DFT results

Crystal & Symmetry & Case & Functional & Remark & Result \\
\hline
Ti & P6$_{3}$/mmc & Ti vacancy at the I2 stacking fault on (0001) & PBEsol on r2SCAN geometries & not checked against measurements & E$_{seg}$ at the site nearest the fault plane, negative for binding 0.022 eV; E$_{seg}$ at the most stable site near the fault, negative for binding -0.047 eV \\
Re & P6$_{3}$/mmc & interstitial H at the I2 stacking fault on (0001) & RPBE on r2SCAN geometries & not checked against measurements & ΔE$_{seg}$, most favourable site in the fault, negative values favouring segregation 0.117 eV; E$_{seg}$ at the most stable site near the fault, negative for binding 0.061 eV \\